Q: What does r2SCAN molecular dynamics give for the recoil ejection of AlBr from the surface of initially bare Al(111), then modified (added Br: 3.6 per nm²) (kick along the outward normal to the group AlBr as a whole, which has 6 Al-Al bonds to the surface and whose Al lies 2.35 Å below the highest atom, 0.83 nm² cell at 0 K, one trajectory after a recoil of 2.862 eV)?
A: The maximum pull-back force F_max(AlBr) is 1.54 eV/Å, the Δz of AlBr at F_max is 1.61 angstrom, the polar angle of the AlBr flight direction upon escape from the surface is 5 degrees, the parallel kinetic energy E_∥ of AlBr on clearing the surface is 0.00 eV, the rotational and vibrational kinetic energy of AlBr on leaving the surface is 0.02 eV and the kinetic energy of the substrate when the AlBr group clears the surface is 0.21 eV.